DFT results

HSE06-D3(BJ)//r2SCAN+rVV10 run on non-crystalline HfO₂ with 6.7 surface OH groups per square nanometer, reaction CoCp(CO)2 → Co(C5H5)(CO)* + CO (CoCp(CO)2 = dicarbonyl(cyclopentadienyl)cobalt), 1.19 nm² cell (remark: not checked against measurements; one patch of a glass that a learned potential made; other bonds change too) finished: reaction energy to the adsorbed products, relative to the separated reactants = -0.08 eV, reaction energy from the separated reactants to the separated products = 0.19 eV, E_des of the gaseous product = 0.27 eV
optB88-vdW//r2SCAN+rVV10 run on bare cubic TaN(100), distorted, reaction C2H3O2* + H2 → AcOH + H* at a full inhibitor layer of acetic acid (bound by AcOH → C2H3O2* + ½ H2; 5.2 per nm²), 1.54 nm² cell (remark: r2SCAN+rVV10 missed its lab check on layers' densities and losses; a structure isn't fully relaxed; the ideal slab's distortion is peculiar to this cell) finished: reaction energy from the separated reactants to the separated products = 2.81 eV, E_des of the gaseous product = 1.85 eV
rev-vdW-DF2//r2SCAN+rVV10 run on Cu2O(100) with 5.6 bridging OH per nm² (a model of copper's native oxide), reaction HfCl4 → HfCl3* + Cl* at a full inhibitor layer of 3-hexyne (bound by hexyne + H* → C6H11*; 2.8 per nm²), 1.43 nm² cell (remark: not checked against measurements; in the adsorbed product the ligand only bridges to the surface) finished: reaction energy to the adsorbed products, relative to the separated reactants = -1.07 eV
HSE06-D3(BJ)//r2SCAN+rVV10 run on non-crystalline SiO₂ with 4.1 surface OH groups per square nanometer, reaction O-H* + Cu(dmap)2 → O-Cu(dmap)* + Hdmap (Cu(dmap)2 = bis(1-dimethylamino-2-propoxo)copper), 1.45 nm² cell (remark: not checked against measurements; one patch of a glass that a learned potential made; the slab has a lower form) finished: reaction energy to the adsorbed products, relative to the separated reactants = -1.89 eV, reaction energy from the separated reactants to the separated products = -0.87 eV, E_des of the gaseous product = 1.02 eV
optB88-vdW//r2SCAN+rVV10 run on clean (100) surface of TiN, reaction ZrCl4 → ZrCl3* + Cl* at a full inhibitor layer of aniline (bound by aniline → C6H6N* + ½ H2; 4.5 per nm²), less one molecule per cell,, 1.78 nm² cell (remark: not checked against measurements; its electronic state is in doubt) finished: reaction energy to the adsorbed products, relative to the separated reactants = -1.17 eV
optB88-vdW//r2SCAN+rVV10 run on native cobalt oxide, modelled as wurtzite CoO(0001) with 5.7 bridging OH/nm², reaction C4H12NOSi* + H* → C4H13NOSi at a full inhibitor layer of bis(dimethylamino)dimethylsilane (bound by SiMe2(NMe2)2 + H* → SiC4H12N* + C2H7N; 2.8 per nm²), 1.40 nm² cell (remark: r2SCAN+rVV10 missed its lab check on layers' densities and losses; this method nearly closes the oxide's gap) finished: E_rxn, adsorbed final state = 1.16 eV, reaction energy to the separated products = 2.20 eV, E_des of the gaseous product = 1.03 eV
RPBE//r2SCAN+rVV10 run on Ru(0001) precovered with one monolayer of H in threefold fcc hollows, reaction Ru(tmm)(CO)3 → Ru(CO)3* + tmm* (Ru(tmm)(CO)3 = tricarbonyl(trimethylenemethane)ruthenium), 1.01 nm² cell (remark: not checked against measurements) finished: reaction energy to the adsorbed products, relative to the separated reactants = 2.58 eV
r2SCAN+rVV10 run on clean (111) facet of Rh, reaction MoCl5 → MoCl4* + Cl* at a full inhibitor layer of (dimethylamino)trimethylsilane (bound by SiMe3(NMe2) → SiC5H14N* + ½ H2; 2.0 per nm²), 0.99 nm² cell (remark: not checked against measurements; r2SCAN+rVV10's magnetism here may be an artefact; the inhibitors move aside, over an unknown barrier) finished: reaction energy to the adsorbed products, relative to the separated reactants = -3.72 eV
rev-vdW-DF2//r2SCAN+rVV10 run on 2×1 reconstruction of the Si₀.₅Ge₀.₅ (100) surface terminated with one chlorine per dimerized atom, reaction SiH3Cl → SiH3* + Cl* (opening one of the surface's Si-Ge bonds), 1.22 nm² cell (remark: not checked against measurements; one random arrangement of the alloy) finished: reaction energy to the adsorbed products, relative to the separated reactants = 1.01 eV
HSE06-D3(BJ)//r2SCAN+rVV10 run on amorphous MoO₃ with 4.1 OH/nm² (model of the native oxide on Mo), reaction O-H* + Mo(C6H6)2 → O-Mo(C6H6)(C6H6·H)*, 1.46 nm² cell (remark: not checked against measurements; a structure isn't fully relaxed; one patch of a glass that a learned potential made) finished: reaction energy to the adsorbed products, relative to the separated reactants = -2.16 eV
HSE06-D3(BJ)//r2SCAN+rVV10 run on Si(100)-(2×1), with one H on each dimer atom, carrying the product of Si-H* + Ru(cymene)(chd) → Si-Ru(cymene)(chd·H)*, reaction Ru(cymene)(chd·H)* + H2 → RuH(cymene)* + chd·H2, 1.18 nm² cell (remark: not checked against measurements; the precursor's own reaction is doubtful) finished: reaction energy from the separated reactants to the separated products = -0.49 eV
r2SCAN+rVV10 run on clean (111) facet of Cu, reaction HfCl4 → HfCl3* + Cl* at a full inhibitor layer of 1,2-ethanedithiol (bound by ethanedithiol → C2H5S2* + ½ H2; 6.1 per nm²), less one molecule per cell,, 1.48 nm² cell (remark: not checked against measurements; a surface atom is drawn up, over an unknown barrier; the reference layer relaxed to a lower form) finished: reaction energy to the adsorbed products, relative to the separated reactants = 0.71 eV
ωB97M-V//r2SCAN+rVV10 run on a-Al₂O₃ with 7.2 F/nm², reaction Hf(OtBu)4 → Hf(OtBu)3* + OtBu* (Hf(OtBu)4 = tetrakis(tert-butoxo)hafnium), 2.22 nm² cell (remark: not checked against measurements; one patch of a glass that a learned potential made; the slab has a lower form) finished: reaction energy to the adsorbed products, relative to the separated reactants = -4.13 eV
HSE06-D3(BJ)//r2SCAN+rVV10 run on a-Si₃N₄ surface at coverages of 4.3 nm⁻² for F and 4.3 nm⁻² for NH, reaction Ru(dmbd)(CO)3 → Ru(dmbd)(CO)2* + CO (Ru(dmbd)(CO)3 = tricarbonyl(2,3-dimethylbutadiene)ruthenium), 1.16 nm² cell (remark: not checked against measurements; its edge-sharing tetrahedra may be unusually reactive; one patch of a glass that a learned potential made; the slab has a lower form) finished: reaction energy from the separated reactants to the separated products = 0.58 eV
rev-vdW-DF2//r2SCAN+rVV10 run on Ge(100)-(2×1) with two H per dimer, one on each dimer atom, reaction Ge-H* + PH2(tBu) → Ge-tBu* + PH3 (PH2(tBu) = (tert-butyl)phosphine), 1.28 nm² cell (remark: not checked against measurements) finished: reaction energy from the separated reactants to the separated products = -0.31 eV
optB88-vdW//r2SCAN+rVV10 run on clean (0001) facet of Co, reaction [C3H9O3Si]* + HfCl4 → Cl* + [C3H9O3Si]HfCl3* at a full inhibitor layer of trimethoxy(propyl)silane (bound by Si(nPr)(OMe)3 → SiC6H15O3* + ½ H2; 1.4 per nm²), less one molecule per cell,, 1.47 nm² cell (remark: not checked against measurements) finished: reaction energy to the adsorbed products, relative to the separated reactants = -2.58 eV